At the optB88-vdW level, L12 AlCu3 (Pm-3m) shows a lowest optical phonon at the zone centre (negative if imaginary) of 150.8 cm⁻¹.
At the evGW0@PBEsol level, Al2HgTe4 (P-42m) shows a computed band gap of 1.51 eV.
At the HSE level, ZrNbCr4 (F-43m) shows a volume of 14.1 Å³/atom.
According to PET-OMat-S (machine-learned potential), ScAgSiSn (Pmmm) has a bulk modulus of 76 GPa.
According to HSE, AgO4SbZn (I-4) has a computed band gap of 2.26 eV.
According to r²SCAN, Bi4As2Se3S (Cm) has a volume of 28.3 Å³/atom.
At the GGA-PBEsol level, Sb2Te5 (Fdd2) shows a mean electron effective mass of 0.34 m_e.
According to vdW-DF-C09, LaCu2InO4 (P-3m1) (remark: without LO-TO splitting) has a highest zone-center phonon frequency of 691 cm-1.